First-principles data

- Sr2In3 [Fdd2]: r2SCAN reflectivity at 450 nm 50 %, reflectivity at 550 nm 64 %, reflectivity at 633 nm 66 %, reflectivity at 650 nm 66 %